Task: estimate the GFN1-xTB (tight binding) result for monoclinic Al4NPAs2 (Cm, no. 8) ((001) in-plane biaxial strain of +3%).
Answer: E_strained − E_unstrained 11.12 meV per atom and average in-plane stress (σ_xx + σ_yy)/2 (tensile > 0) 3.037 GPa

Task: estimate the PBE result for rhombohedral Zn2SnSiO6 (R3, no. 146) ((0001) in-plane biaxial strain of -2.4%).
Answer: electron effective mass m* 0.26 m_e

Task: estimate the PBE0 result for Ag3VO4 (C2/c) (+3% biaxial strain in the (001) plane).
Answer: calculated band gap E_g 2.9 eV

Task: estimate the SCAN result for cubic tantalum (Fm-3m, no. 225) (remark: doubtful: the cell is unstable against strain in DFT).
Answer: C11 82.12 GPa, C12 260.0 GPa and C44 30.01 GPa

Task: estimate the r2SCAN result for cubic potassium hexafluoromolybdate(III) (Fm-3m, no. 225).
Answer: net spin moment 0.3 μB/atom

Q: What does PBE give for tetragonal PbSnO2S (I4mm, no. 107)?
A: The formation energy from the elements is -0.7 eV/atom.

Task: estimate the PBE result for tetragonal Fe2CoNi (P4/mmm, no. 123) (uniaxial strain ∥ [001]: +1%).
Answer: DOS near E_F (about ±0.2 eV) 1.148 states/eV per atom, mean carrier speed at the Fermi energy 2.365 10⁵ m/s, electron spin polarization in an energy window around E_F -75.21 % and maximum local spin moment 2.661 μ_B

Task: estimate the PET-OMat-S+D3(BJ) (machine-learned potential) result for a two-dimensional crystal of CdTeMoO6 (both in-plane lattice constants changed by +1.5%).
Answer: E_strained − E_unstrained 3.174 meV per atom and average in-plane stress (tensile positive) 2.105 N/m

Q: What does MACE-MPA-0 (machine-learned potential) give for trigonal Au4AlGa3O8 (P-3m1, no. 164)?
A: The softest optical mode frequency at q = 0 (negative if unstable) is 25.42 cm⁻¹.

Task: estimate the PBEsol result for orthorhombic InGaAsSb (Pmm2, no. 25).
Answer: cell volume per atom 28 Å^3/atom

Task: estimate the LDA result for rhombohedral ordered CdS0.5Se0.5 (R3m, no. 160).
Answer: calculated smallest valence-to-conduction band gap at the same k-point 0.443 eV

Task: estimate the PBE result for tetragonal Cs2Sn2Cl3Br3 (P-4m2, no. 115).
Answer: lattice constant a 5.758 Å, c 11.51 Å, calculated density 3.695 g/cc and average distance from each atom to its closest neighbor 3.091 Å

Q: What does r2SCAN give for a two-dimensional crystal of ordered MoS1.5Se0.5 (both in-plane lattice constants changed by -2.4%) (remark: doubtful)?
A: The electron affinity (EA) is 4.2 eV.

Q: What does GFN1-xTB (tight binding) give for orthorhombic ordered Ge0.1Si0.9 (Imm2, no. 44) (strained +6.75% in shear between [100] and [001])?
A: The E_strained − E_unstrained is 17.78 meV per atom and the shear stress is 3.772 GPa.

Q: What does PBEsol give for triclinic K2Li8NbSbO10 (P1, no. 1) (remark: doubtful)?
A: The hole effective mass (harmonic mean over directions) is 2.485 m_e.

Task: estimate the PET-OMat-S (machine-learned potential) result for trigonal MnCuTe2 (P-3m1, no. 164).
Answer: formation energy from the elements -0.1 eV/atom